Computed values

LAK on r2SCAN geometries predicts that an In atom (neighbours O at 2.12, 2.13, 2.18, 2.55 and 2.57 Å; H at 1.77 Å; nearest metal Ga at 3.31 Å; 1.77 Å from the defect) at an O vacancy holding one H (charge 0; as H on metal; the missing O was bonded to 1 In, 1 Ga and 2 Zn; nearest metals Ga at 1.8 Å, Zn at 2.1 Å, In at 2.4 Å, Zn at 2.5 Å and Ga at 3.5 Å) in non-crystalline InGaZnO₄ formed by cooling at 3 kelvin per picosecond (remark: a learned potential made the glass; it may ionize in a larger cell; this form is never the stable one in HSE06) has an integrated s spin density within the atom's PAW sphere of 0.007 electrons, a n_p↑ − n_p↓ within the atomic PAW sphere of 0.008 electrons and a d-projected spin population within the atomic PAW sphere of 0.002 electrons.